Calculated properties

According to DD-PBE0 on HSE06 geometries, P on O's site in bixbyite In2O3 (Ia-3) (charge +2, spin 1/2, about C1 symmetry, nucleus: In with 4 O at 2.07 to 2.17 Å and 1 P at 2.36 Å, 2.36 Å from the atom with the most spin) (remark: this charge is never the stable one; the isotropic part lacks core polarization) has an isotropic part of the ¹¹⁵In hyperfine interaction of -93.7 MHz and a b(¹¹⁵In) (A∥ = a + 2b) of 4.79 MHz.

At the r2SCAN level, P$_{Te}$-H$_{i}$ in zinc telluride (F-43m) (charge 0, C3v symmetry, local vibrational mode: the 7th highest of 7 found about its light atoms, mostly of atoms other than the defect's H and P, in a phonon gap) (remark: the defect has a further local mode, which wasn't calculated) shows a modal KE fraction (nearby Te, 4th highest value of 4) of 0.03.

At the transition-state theory on r2SCAN+rVV10 level, the reaction Mg-O + H2 → Mg-H + H-O of one molecule with one Mg-O bond in amorphous-phase MgSiO$_{3}$ (one reaction site selected for a low transition state, bond length 2.01 Å, 4 O on the attacked Mg, 1 Si and 3 Mg on the leaving O, angles to that bond at O of 88°, 91° and 122°) (remark: not checked against measurements; a learned potential made the glass; other bonds change too; rough, as the saddle's unstable mode wasn't resolved; a higher saddle may lie on the way; no tunnelling or back reaction) shows a log10 of the pre-exponential factor in s⁻¹ at 25 °C, including the zero-point contribution of 12.4, a log10 of the pre-exponential factor in s⁻¹ at 400 °C, including the zero-point contribution of 12.6 and a log10 of the pre-exponential factor in s⁻¹ at 900 °C, including the zero-point contribution of 12.6.

At the r2SCAN level, Os migration by the vacancy mechanism in NbN (P-6m2) (on Nb's site, paired with a vacancy of Nb) (remark: not checked against measurements) shows a solute–vacancy binding energy (positive = attractive) of 1.34 eV.

At the HSE06-D3(BJ)//r2SCAN+rVV10 with a ωB97M-V cluster correction level, the reaction O-H* + ZnMe2 → O-ZnMe* + CH4 (first ligand exchange) on hydroxylated α-cristobalite SiO$_{2}$(101) (single silanols, 4.9 OH/nm²) (1.63 nm² supercell) (remark: not checked against measurements) shows an energy of adsorption of the unreacted species (exothermic taken as negative) of -0.56 eV, an E$_{rxn}$ (non-interacting reactants to non-interacting products) of -1.33 eV, a relative energy of the adsorbed product state before desorption (separated reactants = 0) of -1.47 eV and an energy required to desorb the gaseous product of 0.15 eV.

According to r2SCAN on HSE06 geometries, Sr on Hf's site in monoclinic HfO2 (P21/c) (charge -1, spin 1/2, about C1 symmetry, nucleus: Hf with 7 O at 2.03 to 2.28 Å, 3.89 Å from the atom with the most spin) (remark: this charge is never the stable one; the isotropic part lacks core polarization) has a ¹⁷⁷Hf isotropic hyperfine parameter a$_{iso}$ of 4.83 MHz and a ¹⁷⁷Hf anisotropic hyperfine parameter b (A∥ = a + 2b) of 3.43 MHz.

According to rev-vdW-DF2, the HCl* dissociation step to Cl* + H* on NiSi(111), Ni/Si termination, 6.9 Cl per nm² precoverage (surface cell area 1.16 nm²) (remark: this method missed its lab check on clean surfaces' barriers; the layer rearranges into a higher form than its reference, and a lower one may exist) has an E$_{TS}$ − E(separately adsorbed products) of 1.05 eV.

At the HISS level, a regular interfacial Si-N bond at polar 4H-SiC faces covered by nitrided SiO$_{2}$ (0.3 Å into the amorphous SiO2 from interface 1, the Si face, (0001), of 4H-SiC against nitrided SiO2, total charge 0, reaction: Si-N + NH3 → Si-NH2 + H-N) (remark: one path at one site in one model; not checked against measurements) shows an energy of reaction (final minus initial state) of 2.45 eV.

According to ωB97M-V/SMD//B3LYP-D4, the aqueous reaction SiF$_{3}$-N(SiH$_{3}$)$_{2}$ + F⁻ (Si–N cleavage, SiN_x cluster model) (1 explicit waters beyond the reactants, c(etchant) = 1 mol/L, associative) (remark: this method missed its lab check; with so few waters the barrier may be far off; ωB97M-V's Si-N barriers are far below those from measured etch rates) has an effective activation Gibbs energy at 25 °C (maximum rise above the lowest preceding minimum, reactants included) of 73.3 kJ mol⁻¹ and a log10(k$_{Eyring}$/s⁻¹) per bond at 25 °C with 1 mol/L etchant of 0.0.

According to LAK on r2SCAN geometries, an O atom (bonded to 1 In, 1 Ga and 1 Zn; to 1 In, 2 Ga and 1 Zn without the defect; 3.88 Å from the defect) at interstitial H (charge -1; as H on metal; nearest metals In at 1.9 Å, In at 2.1 Å, Ga at 2.8 Å, In at 3.0 Å and Ga at 3.0 Å) in amorphous oxide with a metal composition of In:Ga:Zn = 1:4:1 (remark: such values missed their lab check; a learned potential made the glass; usually not the lowest form at this charge; the sign means little, as η is near 1) has a ¹⁷O quadrupole coupling constant (C_Q) of -4.45 MHz.

At the G0W0@ωB97X-D3(BJ)//ωB97X-D3(BJ) level, gaseous Rh(C5Me5) (name: (pentamethylcyclopentadienyl)rhodium) (remark: not checked against measurements) shows a BE of occupied level 13 (levels counted from the highest, degeneracies grouped) of 13.7 eV, a BE of occupied level 14 (levels counted from the highest, degeneracies grouped) of 14.3 eV, a BE of occupied level 15 (levels counted from the highest, degeneracies grouped) of 14.4 eV, a BE of occupied level 16 (levels counted from the highest, degeneracies grouped) of 14.8 eV, a BE of occupied level 17 (levels counted from the highest, degeneracies grouped) of 15.2 eV and a BE of occupied level 18 (levels counted from the highest, degeneracies grouped) of 16.6 eV.

At the r2SCAN level, an O atom (bonded to 3 In; to 4 In without the defect; 2.40 Å from the defect) at an O vacancy holding one H (charge -1; as H on metal; the missing O was bonded to 4 In; nearest metals In at 1.7 Å, In at 2.3 Å, In at 2.4 Å, In at 2.7 Å and In at 3.2 Å) in a-InGaO (In:Ga = 3:1) (remark: not checked against measurements; a learned potential made the glass; it may ionize in a larger cell; metals trap two of the electrons, and in HSE06 such forms are almost never as stable as charge +1; without the cell's charged background, about 0.2 eV higher per unit of positive charge; with the core hole its sign may differ) shows an O 1s XPS binding energy shift (initial-state approximation) referenced to the mean of all O sites in the defect-free film of -0.60 eV and an initial-state oxygen 1s core-electron binding energy minus that of the same atom without the defect of -0.14 eV.

According to LAK with a full core hole on r2SCAN geometries, an O atom (neighbours Zn at 1.99 Å (which has 4 O), Zn at 2.04 Å (4 O), In at 2.11 Å (4 O), In at 2.23 Å (6 O)) in amorphous oxide with a metal composition of In:Ga:Zn = 2:1:1 (sample 8, generated by quenching, no defect introduced, smeared by 1 eV, energy axis anchored to the peak position measured for ZnO) (remark: such values missed their lab check; a learned potential made the glass) has an oxygen K-edge photoabsorption onset (defined by σ reaching 0.25 Mb) of 532.21 eV, an O K-edge XAS centroid (528–548 eV) of 538.03 eV and a position of the only O K-edge absorption peak of 535.2 eV.

At the rev-vdW-DF2 level, an ordered monolayer of the sulfonic acid C4H10O3S (R-SO3H → RSO3* + H*, R = butyl, H* on a surface anion) on adsorbate-free monoclinic ZrO$_{2}$(001) surface (packing density 3.73 molecules/nm², 1 per supercell) shows a number of tail bonds in the gauche conformation of 0 per cell, a mean number of surface anchoring bonds of 3 per molecule and a mean d(O_mol–Zr_surf) of 2.40 Å.

According to r2SCAN+rVV10 on rescaled rev-vdW-DF2 geometries, Mg-for-Si substitution at one site 5.1 Å below the Si-terminated C49-TiSi$_{2}$(021) surface (a < c < b setting) (remark: the same calculation in rev-vdW-DF2 missed its lab check on pure metals; the real surface would probably be partly covered by its own adatoms) has a reaction energy ΔE for host + Mg(s) → Mg-substituted host + Si(s) of 1.17 eV.

According to DD-PBE0 on HSE06 geometries, C$_{Ge}$-S$_{Ge}$ in diamond-cubic germanium (at the measured lattice, charge +1, spin 1/2, about C3v symmetry, nucleus: S with 3 Ge at 2.40 Å, part of the defect, 3.29 Å from the atom with the most spin) has an e²Qq/h of ³³S of 24.3 MHz and an integrated spin magnetization in the atom's Voronoi volume of 0.018 electrons.

According to HSE06 (partly with r2SCAN force constants) + T-matrix and Boltzmann transport, S on C's site in 3C-SiC (F-43m) (charge +1, 1 unpaired electron, no free-carrier scattering, 1e20 defects/cm³) (remark: the same calculation in r2SCAN missed its lab check on dopants that give free carriers; leaves out scattering by the defect's spin or reorientation; may not be converged in the phonon mesh) has a κ$_{lat}$ at 300 K with the defects modeled as pure mass disorder of 414 W/mK.

At the r2SCAN level, a Ga atom (bonded to 4 O; 3.22 Å from the defect) at an O vacancy (charge +2; the missing O was bonded to 2 Ga and 1 Zn; nearest metals Zn at 1.9 Å, Ga at 2.5 Å, Ga at 2.8 Å, Ga at 2.8 Å and Ga at 3.2 Å) in a-GaZnO (Ga:Zn = 2:1) (remark: not checked against measurements; a learned potential made the glass; without the cell's charged background, about 0.2 eV higher per unit of positive charge; with the core hole its sign may differ) shows a Ga 1s XPS binding energy shift (initial-state approximation) referenced to the mean of all Ga sites in the defect-free film of -0.05 eV and an initial-state gallium 1s core-electron binding energy minus that of the same atom without the defect of 0.04 eV.

At the RPBE//r2SCAN+rVV10 level, the reaction H2 → H* + H* (dissociative adsorption) on bare InAs(110) (1.57 nm² cell) (remark: not checked against measurements) shows a precursor-state adsorption energy before reaction (negative = bound) of 0.05 eV, a reaction energy ΔE, separated reactants → product of 0.76 eV and a reaction energy ΔE, separated reactants → product, at the most favorable site found of 0.36 eV.

At the harmonic transition-state theory on r2SCAN+rVV10//rev-vdW-DF2 level, the reaction TiCpCl3* + H* → TiCpCl2* + HCl* on N/Ti-terminated TiN(100) (remark: the same calculation in rev-vdW-DF2 missed its lab check on barriers; an adsorbed state has a lower form, perhaps behind a barrier; only an estimate, as no saddle converged; a reactant or product has no intact minimum) shows a 200 °C forward rate constant per site at unit coverages, log10(k/s⁻¹) of 2.5, a 300 °C forward rate constant per site at unit coverages, log10(k/s⁻¹) of 4.2 and a 400 °C forward rate constant per site at unit coverages, log10(k/s⁻¹) of 5.4.

At the RPBE on r2SCAN geometries level, one impact of a neutral 5 eV Cl atom on clean Cu(111) surface (0 K slab, normal-incidence trajectory whose line lies 0.71 Å and 1.90 Å from two Cu atoms at the top) (remark: not checked against measurements; one trajectory, not a mean) shows an energy of the relaxed slab containing the Cl, plus the ejecta at rest, minus that of the untouched slab and the free projectile of -2.83 eV.

At the rev-vdW-DF2 level, N$_{2}$O on Rh(111) with 9.9 preadsorbed O atoms per nm² (surface cell area 1.01 nm²) (remark: the search may have missed a lower arrangement of the layer) shows a N-N bond length of the adsorbed species of 1.14 Å and an adsorbate N–O bond length of 1.19 Å.

According to r2SCAN+rVV10, P42/nmc tetragonal ZrO$_{2}$ containing 6.25% barium and 12.5% tantalum on the metal sites (no applied stress, one SQS realization with cell contents Zr$_{26}$Ta$_{4}$Ba$_{2}$O$_{64}$) (remark: the tetragonal cell is distorted, and is tetragonal only on average) has an average effective coordination number of Ta of 6.2, a mean Ta bond length of 2.016 Å, an average effective coordination number of Zr of 6.5, a mean Zr bond length of 2.147 Å, an average effective coordination number of Ba of 7.9 and a mean Ba bond length of 2.591 Å.

According to r2SCAN+rVV10, tetragonal Hf$_{0.5}$Zr$_{0.5}$O$_{2}$ (P42/nmc) doped with carbon on 1.56% of the anion sites, charge-balanced by oxygen vacancies on 1.56% of the O sites (no applied stress, one SQS realization with cell contents Hf$_{16}$Zr$_{16}$CO$_{62}$) (remark: this method missed its lab check; the cell is held, and may deform if free) has an average low-frequency dielectric constant at constant strain of 53.3, a lowest principal clamped static permittivity ε^S of 19.5, an intermediate principal low-frequency dielectric constant at constant strain, ionic plus electronic of 54.0 and a largest principal static dielectric constant at fixed strain of 86.5.

According to rev-vdW-DF2, an ordered monolayer of the phosphonic acid C12H27O3P (R-PO(OH)2 → RPO3H* + ½ H2, R = dodecyl) on bare TiC(100) surface (packing density 4.29 molecules/nm², 2 per supercell) has a number of tail bonds in the gauche conformation of 0 per cell, a mean number of surface anchoring bonds of 2 per molecule and a mean d(O_mol–Ti_surf) of 2.06 Å.

At the r2SCAN+rVV10 level, Hf$_{0.5}$Zr$_{0.5}$O$_{2}$:(La,W) in the polar Pca2₁ phase, on 12.5% and 6.25% of cation sites respectively (no applied stress, one SQS realization with cell contents Hf$_{13}$Zr$_{13}$La$_{4}$W$_{2}$O$_{64}$) shows a mean net Bader charge of La of 2.15 e.

At the r2SCAN+rVV10 with HSE06 band edges level, H$_{i}$ in rocksalt lead selenide (Fm-3m) (remark: a charge may not be stable; this method missed its lab check) shows a maximum stable charge state, q$_{max}$ of 1 e and a lowest charge state that is stable of -1 e.

According to r2SCAN ΔSCF on r2SCAN+rVV10 geometries, an Ir atom (bonded to 5 C, and to 3 Ir of the surface) of intact adsorbed (1,3-cyclohexadiene)(methylcyclopentadienyl)iridium on clean Ir(111) surface (adsorbed at an areal density of 0.98/nm²) (remark: not checked against measurements; partly dissociated, with a bond stretched by over 18%; less sure for a transition metal in a compound) has a core-level Ir 4f7/2 binding-energy shift (relative to Ir bonded to 9 C in gaseous Ir(MeCp)(chd), after adding the adsorbate-free surface's work function) of -0.21 eV, an initial-state part of the Ir 4f7/2 shift (relative to Ir bonded to 9 C in gaseous Ir(MeCp)(chd), after adding the adsorbate-free surface's work function) of 2.37 eV and a final-state (screening) part of the Ir 4f7/2 shift (relative to Ir bonded to 9 C in gaseous Ir(MeCp)(chd), after adding the adsorbate-free surface's work function) of -2.58 eV.

At the r2SCAN level, Sb migration by the vacancy mechanism in IrAl (Pm-3m) (on Al's site, paired with a vacancy of Al) (remark: this method missed its lab check; the ideal crystal is unstable in this method; may not be converged with the cell's size; an upper bound) shows an activation energy of diffusion at a fixed vacancy concentration of 1.40 eV.

According to rev-vdW-DF2, SiH$_{2}$I$_{2}$ on Ru/Si-terminated RuSi(110) (CsCl type) with 12.3 O/nm² precoverage (surface cell area 0.97 nm²) (remark: the surface itself rearranges; the layer rearranges into a lower form than its reference; it may split as it lands; the search may have missed a lower arrangement of the layer; may include a further rebuilding of the surface) has a q$_{Bader}$(ads) of 0.05 e, an adsorption-induced work function change of -0.15 eV and a highest harmonic wavenumber of the adsorbate of 2190 cm⁻¹.

According to r2SCAN, Zn_Si near the a-SiO$_{2}$/a-InGaZnO$_{4}$ interface (at a depth of 1.1 Å in amorphous SiO$_{2}$ from interface 1, 4-fold coordinated by O) (remark: one site in one model; shallow levels aren't counted; includes a wider rearrangement of the stack) has a stable defect charge at E$_{F}$ − E$_{V}$ = 0, with E$_{V}$ that of a-InGaZnO$_{4}$ of 0.00 e and an equilibrium defect charge in the n-type limit, E$_{F}$ = E$_{C}$ of amorphous InGaZnO$_{4}$ of -2 e.

According to HSE06-D3(BJ) on r2SCAN+rVV10 geometries, a bilayer of GaSe-type GaInS2 (S-In-Ga-S from the bottom) on GaSe-type GaInS2 (S-Ga-In-S from the bottom) sliding from AbbA BccB to AbbA CaaC stacking (stacking sequence read from the bottom up, capital letters denote anions) (remark: not checked against measurements) has an electrostatic potential step change (top − bottom, in vacuum) of -7.0 mV and a switchable 2D polarization (half the absolute change in out-of-plane dipole moment per unit area) of 0.031 pC/m.